Calculated properties

LiLu2NbO6 (space group R3) | MACE-MPA-0 (machine-learned potential) (remark: without LO-TO splitting) | ω_max(Γ): 700 1/cm